First-principles data

r2SCAN run on TiPtSe2Te2, two-dimensional structure finished: D(E) averaged from about 0.2 eV below to about 0.2 eV above EF = 0.233 states/eV per atom
PBE run on LuPtGa2 (P4/mmm) finished: D(E) averaged from about 0.2 eV below to about 0.2 eV above EF = 0.479 states/eV per atom, Fermi-surface average of vF = 7.294 10⁵ m/s
LDA run on W3Ge2Si4 (Cm), at 2 GPa finished: D(E) averaged from about 0.2 eV below to about 0.2 eV above EF = 0.127 states/eV per atom
revPBE run on PtAu (P4/mmm) finished: D(E) averaged from about 0.2 eV below to about 0.2 eV above EF = 0.825 states/eV per atom, Fermi-surface average of vF = 4.759 10⁵ m/s
PBE run on Zn2GaAl3 (Pmmm), pressure: 3 GPa finished: D(E) averaged from about 0.2 eV below to about 0.2 eV above EF = 0.372 states/eV per atom
r2SCAN+D3(BJ) run on MoReS2Se2 (P-6m2) finished: D(E) averaged from about 0.2 eV below to about 0.2 eV above EF = 0.469 states/eV per atom
PBE run on PtNiGe2 (Pmn2_1), sheared by +5.4% between the [010] and [001] axes finished: D(E) averaged from about 0.2 eV below to about 0.2 eV above EF = 0.304 states/eV per atom
AM05 run on Ti3MoCN (Imm2), +1.5% uniaxial strain parallel to [010] finished: D(E) averaged from about 0.2 eV below to about 0.2 eV above EF = 0.468 states/eV per atom
SCAN run on Y3TiO6 (P-62m) finished: D(E) averaged from about 0.2 eV below to about 0.2 eV above EF = 0.409 states/eV per atom, spin polarization near the Fermi level = 80.23 %, largest atomic spin magnetic moment = 0.584 μ_B
revPBE run on Rb4VS4 (P-43m), (110) biaxial strain, ε = +2% finished: D(E) averaged from about 0.2 eV below to about 0.2 eV above EF = 0.590 states/eV per atom, spin polarization near the Fermi level = 100 %, largest atomic spin magnetic moment = 0.951 μ_B
PBEsol run on AuZnP3 (C2/m), -1.5% uniaxial strain along [100] finished: D(E) averaged from about 0.2 eV below to about 0.2 eV above EF = 0.261 states/eV per atom, E(ε) − E(0) = 1.332 meV atom⁻¹, uniaxial stress (tension positive) = -1.461 GPa
r2SCAN run on LuSi2 (P6/mmm) finished: D(E) averaged from about 0.2 eV below to about 0.2 eV above EF = 0.541 states/eV per atom, Fermi-surface average of vF = 7.386 10⁵ m/s